Simulation summary

Calculations on CdZnSb4 in F222 with PET-OMat-S (machine-learned potential) yield a shear modulus (VRH average) of 15.75 GPa, a Young's modulus (Voigt–Reuss–Hill average) of 40.25 GPa, an isotropic Poisson ratio (VRH) of 0.278, a longitudinal sound speed in the polycrystalline material of 2.924 km/s, a transverse acoustic velocity v_T in polycrystalline form of 1.622 km/s and an elastic Debye temperature θ_D of 171.7 K.
Calculations on Cu3Ti-type Cu3Sn (+1.2% isotropic strain within the (001) plane) with DFT (PBEsol) yield a DOS within ~0.2 eV of E_F of 0.263 states/eV per atom, a strain energy per atom of 1.752 meV/atom and a mean in-plane stress (negative in compression) of 1.794 GPa.
Calculations on K2Na2OI2 in I4/mmm, no. 139 (pressurized to 2 GPa) with HSE06@PBE yield a calculated E_g^dir of 3.099 eV.
Calculations on Na3Cd in Fm-3m, no. 225 with DFT (PBEsol) yield a lowest q = 0 optical phonon frequency ν_opt (minus sign if imaginary) of 74.53 cm^-1.
With DFT-LDA, we obtain for SnGe in R-3m (+1% biaxial strain in the (0001) plane) an atomic volume of 27.9 Å^3/atom.
With PBE+D3(BJ), we obtain for HfZrNbS6 in P3m1, no. 156 (+2.4% isotropic strain within the (0001) plane) an a of 3.605 Å, a cell parameter along the c axis of 17.01 Å, a ρ of 4.814 g/cc, a mean nearest-neighbour distance of 2.537 Å, a minimum distance from S to its nearest neighbors of 2.523 Å and a largest S–ligand distance in the first coordination shell of 2.552 Å.
With PET-MAD-S 1.6 (machine-learned potential), we obtain for LiMgC12 in P6/mmm, no. 191 an atomic volume of 8.6 Å^3/atom.
Calculations on TaNbP2 in P-6m2, no. 187 (pressurized to 4 GPa) with DFT (PBE) yield a DOS within ~0.2 eV of E_F of 0.174 states/eV per atom and a mean Fermi speed of 3.764 10⁵ m/s.
Calculations on ReWMo2O12 in Imm2, no. 44 with DFT (PBEsol) yield an atomic volume of 13.7 Å^3/atom.
Calculations on Ru2ZrN3 in I4/mmm, no. 139 with revTPSS yield an atomic volume of 10.5 Å^3/atom.
With vdW-DF-cx, we obtain for PtMoS4 in P2/m, no. 10 an atomic volume of 18.2 Å^3/atom.
Calculations on 1T-HfSe2 in P-3m1 (-1% uniaxial strain along [11-20]) with DFT-LDA (remark: without LO-TO splitting) yield a top zone-centre optical mode of 221 cm^-1.
With r2SCAN+rVV10, we obtain for Ba2TiPbO6 in Amm2, no. 38 (ε_[100] = -1.5%, uniaxial) an atomic volume of 14.3 Å^3/atom.
Calculations on Cs2ClBr in R-3m, no. 166 with PBE0@PBE yield a calculated E_gap of 6.33 eV.
Calculations on Hf3ZrO8 in P-4m2 (-1% biaxial strain in the (001) plane) with optB88-vdW yield a calculated E_g^dir of 4.414 eV.
With DFT (PBEsol), we obtain for SnGe3 in R3m, no. 160 (+2% strain along the [0001] axis, no transverse cell relaxation) a DOS within ~0.2 eV of E_F of 0.076 states/eV per atom, a strain energy per atom of 3.589 meV/atom and an applied uniaxial stress (σ > 0 for tension) of 2.307 GPa.